Calculated properties

1. Co3PtGeSi3 (R3, rhombohedral), biaxial ε∥ = -2.4%, (0001) plane: GGA-PBE lattice constant a 6.307 Å, lattice constant c 8.286 Å, density 9.227 g/cm³, mean distance to the nearest neighbour 2.362 Å, shortest distance from Co to its first shell of neighbours 2.343 Å, longest distance from Co to its first shell of neighbours 2.923 Å